First-principles data

K₂PbCdCl₆ (P4/mmm) was studied in GGA-PBEsol, where its calculated E_g equals 0.8 eV.
Within PBE+D3(BJ), Sn₂Mo₂SSe₇ (P3m1) is found to have a D_calc of 6.425 g/cm³, a mean nearest-neighbor separation of 2.622 angstrom, a length of lattice vector a of 3.487 angstrom, a cell length c of 24.89 angstrom and an average Sn-site bond length (6 nearest neighbors) of 2.699 angstrom.
Within PBE+D3(BJ), Zr2Br5Cl3 (P1) (+1.2% biaxial strain in the (010) plane) (remark: doubtful) is found to have a m_e* of 3.20 m_0.
Within GFN1-xTB (tight binding), InGa₂As₃ (Imm2) is found to have an atomic volume of 24 A^3/atom.
A two-dimensional (2D) nanosheet of VOBr (biaxial strain ε_∥ = +1%) was studied in r²SCAN, where its CBM depth below vacuum equals 5.3 eV.
Within PBE+D3(BJ), Se (P3121) (+2.4% biaxial strain in the (0001) plane) is found to have an E(ε) − E(0) of 1.516 meV/atom and a mean in-plane stress σ_∥ (positive = tensile) of 0.674 GPa.
Within SevenNet-0 (machine-learned potential), Fe₂MnNi₅ (Pmmm) is found to have a shear modulus (VRH average) of 50.78 GPa, a Young's modulus (Voigt–Reuss–Hill average) of 136.2 GPa, a Poisson's ratio from the Hill-averaged bulk and shear moduli of 0.341, a longitudinal sound velocity v_l (polycrystalline) of 4.976 km s⁻¹, an aggregate shear-wave velocity V_S of 2.442 km s⁻¹ and a Θ_D (elastic) of 364.7 K.
TaNb₂CN₂ (Imm2) (under biaxial strain of +1% in the (010) plane) was studied in PET-OMat-S (machine-learned potential), where its atomic volume equals 11 A^3/atom.
Within GGA-PBE, Mn₂Pt₃Ni₃ (P4mm) is found to have a net magnetic moment μ of 1.2 Bohr magnetons per atom.
Within PBE+D3(BJ), zinc-blende InP (F-43m) (-3% uniaxial strain along [110]) is found to have a frequency of the lowest Γ-point optical mode (negative values denote imaginary frequencies) of 298.9 1/cm.
GePb₅ (I-4m2) (at 1 GPa) was studied in GGA-PBEsol, where its atomic volume equals 37 A^3/atom.
Ge₂SbAsTe₅ (P3m1) (under biaxial strain of +1.5% in the (0001) plane) was studied in rev-vdW-DF2, where its calculated minimum direct band gap equals 0.280 eV.
SrCoIn₄ (Pmma) was studied in GGA-PBE, where its largest atomic spin magnetic moment equals 0.000 μ_B.
Mo₈Se₃Te (P3m1) was studied in r²SCAN+D3(BJ), where its D(E) averaged from about 0.4 eV below to about 0.4 eV above E_F equals 0.697 states/eV per atom.
Fe₁₂Pt₃Pd (I4/mmm) (ε_[001] = +1%, uniaxial) was studied in GGA-PBEsol, where its atomic volume equals 12 A^3/atom.
BaCu2As2 (I4/mmm) was studied in RPBE, where its D(E) averaged from about 0.2 eV below to about 0.2 eV above E_F equals 0.485 states/eV per atom.
Within PBE+D3, KNa₂AgO₂ (I4mm) (remark: without LO-TO splitting) is found to have a highest-frequency Γ mode without LO–TO splitting of 518 1/cm.
Within HSE03, Cd₅S₃SeTe (Imm2) is found to have a calculated minimum direct band gap of 1.194 eV.
Within MACE-MPA-0 (machine-learned potential), BaIn₂HfO₆ (P4/mmm) (remark: without LO-TO splitting) is found to have a highest-frequency Γ mode without LO–TO splitting of 733 1/cm.
CdSnO₃ (R32) was studied in GGA-PBE, where its length of lattice vector a equals 5.629 angstrom, its cell length c equals 14.57 angstrom, its D_calc equals 6.954 g/cm³, its mean nearest-neighbor separation equals 2.129 angstrom, its shortest Cd nearest-neighbour distance equals 2.214 angstrom and its longest Cd bond length in the first coordination shell equals 2.214 angstrom. Measurements on CdSnO3 (perovskite type, Pnma) find a density of 7.615 g/cm³ (X-ray cell volume).
Within GGA-PBE, RbLi₆BiO₆ (R-3m) is found to have a D_calc of 4.566 g/cm³, a mean nearest-neighbor separation of 2.078 angstrom, a length of lattice vector a of 8.565 angstrom, a cell length c of 7.421 angstrom and an average Rb-site bond length (24 nearest neighbors) of 3.101 angstrom.
Within EAM (force field), TaWNi₆ (P-6m2) (under biaxial strain of -1.6% in the (0001) plane) is found to have an E(ε) − E(0) of 9.284 meV/atom and a mean in-plane stress σ_∥ (positive = tensile) of -8.230 GPa.
Within MACE-MPA-0 (machine-learned potential), BaSr₂Ge₃O₉ (P4/mmm) is found to have a shear modulus (VRH average) of 112.4 GPa, a Young's modulus (Voigt–Reuss–Hill average) of 273.3 GPa, an elastic tensor component C11 of 265.9 GPa, an elastic tensor component C12 of 111.6 GPa, an elastic tensor component C13 of 107.5 GPa and an elastic tensor component C33 of 258.1 GPa.
In₂BiBr (Imm2) was studied in PET-OMat-S (machine-learned potential) (remark: doubtful: it relaxed to a cell whose proportions differ from the given one's by over 8%), where its E_form equals -0.3 eV per atom.